Calculated properties

We ran DFT-r2SCAN on orthorhombic GdHgSb2 in #20 and found that its largest local moment is 7.11 Bohr magnetons, its net magnetization is 0.00 T, its absolute value of the spin polarization at E$_{F}$ is 0.0 % and its energy advantage of parallel spin alignment over the best alternative arrangement is -13 meV per magnetic atom.